First-principles data

Crystal  Space group  Case  Theory  Remark  Result
diffusion of Al along the boundary of a Σ7 (321)[$\bar{1}$11] symmetric tilt bicrystal of fcc Cu  -  -  r2SCAN  this method missed its lab check  energy of the substitutional Al above the most stable state of Al there 0.00 eV; energy of the pair of substitutional Al and a vacancy on Cu sites above the most stable state of Al there 0.32 eV; energy of the Al interstitial or interstitialcy above the most stable state of Al there 0.52 eV
RhF$_{3}$_ad on the RhAl(110) facet terminated by both Al and Rh and already bearing C adatoms at an areal density of 7.9 nm⁻²  -  surface cell area 1.01 nm²  optB88-vdW//rev-vdW-DF2  the same calculation in rev-vdW-DF2 missed its lab check on clean surfaces; the surface itself rearranges; a bond is so stretched that an adsorbate may be little more than its pieces; the layer rearranges into a lower form than its reference; an adsorbed state may be short-lived; may include a further rebuilding of the surface; the layer is metastable  adsorption energy (negative if bound) -8.75 eV
AlH$_{3}$(N(CH$_{3}$)$_{3}$)* → AlH$_{3}$* + N(CH$_{3}$)$_{3}$* on Rh(111) precovered with 11.9 Al per nm²  -  surface cell area 1.01 nm²  rev-vdW-DF2  the barrier may be too high, as the path starts above the reactants' lowest state; the saddle has no imaginary mode on a rigid slab; the surface itself rearranges; the layer rearranges into a higher form than its reference, and a lower one may exist; the search may have missed a lower arrangement of the layer; the saddle is mainly another motion than the bond's breaking; further bonds break past the saddle  Al-N distance in the transition state (breaking bond) 2.30 Å; net Bader charge on the adsorbate in the transition state -0.65 e; zero-point correction to the forward barrier 0.02 eV
orthorhombic antipolar Hf$_{0.5}$Zr$_{0.5}$O$_{2}$ (space group No. 61, Pbca) containing calcium on 3.12% and tungsten on 3.12% of its cation sites  -  unstressed, disorder represented by a single Hf$_{15}$Zr$_{15}$CaWO$_{64}$ quasirandom cell  PBEsol  not checked against measurements  shortest edge of the pseudocubic cell 5.010 Å; middle edge of the pseudocubic cell 5.065 Å; longest edge of the pseudocubic cell 5.232 Å
gallium arsenide (GaAs)  -  missing Ga atom neighboring a C dopant on an As site, total magnetization (μB): 1 for q = -1, 2 for q = -2, metastable minimum for q = -1  HSE06  may be a broken-symmetry spin state; the pair isn't bound at some charges; from an extrapolated curve; such values missed their lab check  relaxation energy (charge -1, from the geometry of charge -2) 0.15 eV; Huang Rhys factor (charge -1, from the geometry of charge -2) 14
amorphous In-Ga-Zn oxide (In:Ga:Zn = 4:1:1)  -  O atom (bonded to 3 In and 1 Ga; 2.46 Å from the defect) at an O vacancy with one H 3.7 Å away (charge -1; as H on metal; the missing O was bonded to 4 In; the metals nearest to the vacant site are Ga at 1.7 Å, In at 1.7 Å, In at 1.8 Å, In at 3.2 Å and Zn at 3.6 Å)  r2SCAN  such values missed their lab check; a learned potential made the glass; it may ionize in a larger cell; metals trap two of the electrons, and in HSE06 such forms are almost never as stable as charge +1  quadrupole coupling C_Q of ¹⁷O 4.49 MHz; field-gradient asymmetry η 0.57
m-HfO$_{2}$  -  Nb dopant on a Hf site neighboring a Ca dopant on a Hf site, charge 0, spin 1/2, about C1 symmetry, nucleus: Ca with 7 O at 2.21 to 2.40 Å, part of the defect, 2.27 Å from the atom with the most spin  r2SCAN on HSE06 geometries  this charge is never the stable one; the isotropic part lacks core polarization  isotropic ⁴³Ca hyperfine coupling a 1.19 MHz; axial ⁴³Ca hyperfine coupling b (A∥ = a + 2b) -0.48 MHz
amorphous SiO$_{2}$ with 4.1 OH/nm²  -  band of the rock of CH3 bonded to N (mixed with the rock of CH3 bonded to C; rock of CH2 bonded to C and N; the lower in wavenumber of 2 such; 4 modes per cell) at the reacting site before the step (O)2Hf(NEtMe)2* + H2O → (O)2Hf(NEtMe)(OH)* + HNEtMe (earlier: Hf(NEtMe)4 binds at O-H and loses NEtMe as HNEtMe, then the grafted group loses NEtMe as HNEtMe to another O-H), cell area 1.5 nm²  rev-vdW-DF2  such values missed their lab check in r2SCAN+rVV10; one small patch, and a learned potential made the glass  harmonic wavenumber (intensity-weighted mean) 1104 cm-1
amorphous In-Ga-Zn oxide (In:Ga:Zn = 1:3:6)  -  O atom (bonded to 3 Zn at 1.87 to 1.92 Å), defect-free, quenched sample 7  HSE06 on r2SCAN geometries  such values missed their lab check; a learned potential made the glass; the sign means little, as η is near 1  quadrupole coupling C_Q of ¹⁷O -2.16 MHz
TaC  Fm-3m  free-standing 0.64 nm thick (111) film, 5 atomic layers, both faces Ta-terminated  r2SCAN  not checked against measurements  excess energy over the bulk crystal (0 K, surplus atoms referred to Ta metal) 0.481 eV/atom; excess energy per nominal surface area (0 K, surplus atoms referred to Ta metal) 2.23 J/m²
elementary step SiCl$_{2}$F$_{2}$* → SiClF$_{2}$* + Cl* at the Co/Si-terminated (110) surface of CoSi$_{2}$  -  -  harmonic transition-state theory on r2SCAN+rVV10//rev-vdW-DF2  the same calculation in rev-vdW-DF2 missed its lab check on barriers  log10 of the forward rate constant in s⁻¹ (200 °C) 6.4; log10 of the forward rate constant in s⁻¹ (300 °C) 7.4; log10 of the forward rate constant in s⁻¹ (400 °C) 8.0; log10 of the backward rate constant in s⁻¹ (300 °C, per site at unit coverages) -0.1; log10 of the reaction probability per collision from the gas (300 °C) -5.3
InP  F-43m  interstitial H at the In core of the 30° Shockley partial, Burgers vector 1/6⟨112⟩, line along ⟨110⟩, glide plane (111), core structure: glide set, with its core atoms paired along the line, one defect per 16.7 Å of line  r2SCAN  this method missed its lab check in Si; includes the potential of a charged line, which depends on the cell  binding energy to the dislocation (positive if they attract, Fermi level 0.56 eV above the valence band) 1.27 eV; binding energy to the dislocation (positive if they attract, Fermi level 1.01 eV above the valence band) 1.27 eV
antipolar orthorhombic (Pbca) Hf0.5Zr0.5O2 with Sn on 6.25% of the cation sites  -  clamped to the polar phase's (111) plane at -2% biaxial strain, in its own lowest orientation, one quasi-random Hf15Zr15Sn2O64 cell  HSE06 on r2SCAN+rVV10 geometries  not checked against measurements  theoretical band gap (counting any defect levels) 5.59 eV
amorphous In-Ga-Zn oxide (In:Ga:Zn = 2:1:1)  -  Ga atom (with a share of the trapped electrons; neighbours O at 1.85, 1.90 and 1.90 Å; nearest metal Ga at 2.43 Å; 1.11 Å from the defect) at an O vacancy (charge 0; the missing O was bonded to 1 In and 2 Ga; nearest metals Ga at 1.1 Å, Ga at 1.7 Å, In at 2.6 Å, In at 3.0 Å and Zn at 3.3 Å)  HSE06 on r2SCAN geometries  such values missed their lab check; a learned potential made the glass  quadrupole coupling C_Q of ⁷¹Ga 27.8 MHz; field-gradient asymmetry η 0.64
a-InGaZnO (In:Ga:Zn = 4:2:3)  -  O atom (bonded to 1 In, 1 Ga and 1 Zn; 2.50 Å from the defect) at an O vacancy with one H 2.2 Å away (charge -1; as H on metal; the missing O was bonded to 2 In and 2 Ga; the metals nearest to the vacant site are In at 1.5 Å, Zn at 1.7 Å, In at 2.3 Å, Ga at 2.8 Å and Ga at 3.7 Å)  LAK on r2SCAN geometries  such values missed their lab check; a learned potential made the glass; metals trap two of the electrons, and in HSE06 such forms are almost never as stable as charge +1  quadrupole coupling C_Q of ¹⁷O 5.73 MHz
COOH on (CH$_{3}$)$_{3}$CN-precovered Mo(110) (1.7 (CH$_{3}$)$_{3}$CN/nm²)  -  surface cell area 1.75 nm²  r2SCAN+rVV10//rev-vdW-DF2  the same calculation in rev-vdW-DF2 missed its lab check on clean surfaces; the clean surface's cell may differ in width  change in adsorption energy from the clean surface (positive if weaker) -0.05 eV
beta-Ga$_{2}$O$_{3}$  C2/m, No. 12  Zr dopant on a Ga site neighboring a Li dopant on a Ga site, lowest-energy structure taken separately for each charge  HSE06  the supercell may bias an open shell's anisotropy; not checked against measurements  lowest principal value of the elastic dipole (positive if it expands the crystal) (charge +1, Fermi level at the valence band top) 9.6 eV; middle principal value of the elastic dipole (positive if it expands the crystal) (charge +1, Fermi level at the valence band top) 12.4 eV; highest principal value of the elastic dipole (positive if it expands the crystal) (charge +1, Fermi level at the valence band top) 13.6 eV
elementary step CH$_{3}$CCHC(CH$_{3}$)O* + * → CH$_{3}$CCHCCH$_{3}$* + O* on NiAl(100) with Al termination  -  -  RPBE//rev-vdW-DF2  a lower path, on which other bonds change too, may exist  activation barrier from the adsorbed reactant 0.51 eV
AlH$_{2}$Cl on the Al-terminated (110) surface of D0₂₃ ZrAl$_{3}$  -  -  rev-vdW-DF2  this method missed its lab check on binding energies  harmonic free energy of adsorption at 10 Pa (200 °C) -0.85 eV; harmonic free energy of adsorption at 10 Pa (300 °C) -0.59 eV; harmonic free energy of adsorption at 10 Pa (400 °C) -0.34 eV
m-ZrO$_{2}$  -  Ir dopant on a Zr site, charge -2, spin 1/2, about C1 symmetry, nucleus: Ir with 4 O at 1.93 to 2.07 Å and 1 Zr at 2.83 Å, part of the defect and with the most spin  HSE06  this charge is never the stable one  net spin on the atom (in its Voronoi cell) 0.829 electrons; net s spin on the atom (in its PAW sphere) 0.073 electrons; net p spin on the atom (in its PAW sphere) 0.005 electrons; net d spin on the atom (in its PAW sphere) 0.794 electrons
zircon-type HfSiO$_{4}$  -  Si antisite on the Hf site neighboring a N dopant on an O site, lowest-energy structure taken separately for each charge  r2SCAN  not checked against measurements  transition level above valence band (0/-1) 1.74 eV; pressure coefficient of the transition level's height above the valence band (0/-1) 34 meV/GPa; pressure coefficient of the transition level's depth below the conduction band (0/-1) -9 meV/GPa
an O vacancy with added H near the interface of amorphous Al2O3 on amorphous SiO2  -  2.6 Å into the amorphous Al2O3 from interface 1  HSE06  one site in one model; not checked against measurements  binding energy (positive if bound) relative to a free H atom (charge +1 before and after) 3.64 eV
C substituting for Si at the (111) twin boundary in MnP-type NiSi  -  2.63 solute atoms per nm²  PBEsol + Landauer transport  the same calculation in r2SCAN missed its lab check on pure metals' clean boundaries; the functionals differ widely on the added resistance; may not be converged  specific resistance added to the clean boundary's 0.16 fΩ m²; specific resistance 1.63 fΩ m²; mean electron reflection probability 50.3 %; Landauer conductance per area 0.3087 ×10¹⁵ S/m²
gallium nitride (GaN)  -  Li in an interstitial position neighboring a Li dopant on a Ga site, charge +1, spin 1, about Cs symmetry, nucleus: Ga with 4 N at 1.91 to 1.98 Å and 1 Li at 2.63 Å, 1.98 Å from the atom with the most spin, mean of 2 alike  HSE06  the isotropic part lacks core polarization  isotropic ⁶⁹Ga hyperfine coupling a -47.6 MHz; axial ⁶⁹Ga hyperfine coupling b (A∥ = a + 2b) 0.94 MHz